DFT results

tungstenite (tungsten(IV) sulfide) [P63/mmc], Y on the W site
functional: DD-RSH-CAM
distance from the Y atom to its nearest neighbour, S (charge -1): 2.56 Å
displacement of the Y atom from the lattice site (charge -1): 0.02 Å
distance from the Y atom to its nearest neighbour, S (charge -3): 2.56 Å
displacement of the Y atom from the lattice site (charge -3): 0.01 Å